DFT results

According to PET-MAD corrected by r²SCAN, by classical dynamics, ZnCs3H5 (I4/mcm, #140) (remark: an upper limit) has a log₁₀ D*(H) (value or upper bound, 600 K, 2% H vacancies, MD with a DFT-corrected MLIP) of -7.92 cm²/s and a log H-ion conductivity (or upper bound) at 600 K with 2% H vacancies of -3.11 log₁₀ of S/cm.
According to PET-MAD corrected by r²SCAN, by classical dynamics, Ti2Ca2BaH14 (I4/mmm, #139) (remark: an upper limit) has a log₁₀ D*(H) (value or upper bound, 600 K, 2% H vacancies, MD with a DFT-corrected MLIP) of -7.34 cm²/s and a log H-ion conductivity (or upper bound) at 600 K with 2% H vacancies of -1.99 log₁₀ of S/cm.
At the PET-MAD corrected by r²SCAN, by classical dynamics level, NaMgH3 (Pnma) (element: H, temperature: 600, vacancies: 2) shows a log₁₀ D*(H) (value or upper bound, 600 K, 2% H vacancies, MD with a DFT-corrected MLIP) of -5.97 cm²/s, a log H-ion conductivity (or upper bound) at 600 K with 2% H vacancies of -0.70 log₁₀ of S/cm and a H diffusion activation energy E_a (2% of H sites vacant, MD with a DFT-corrected MLIP) of 0.25 eV.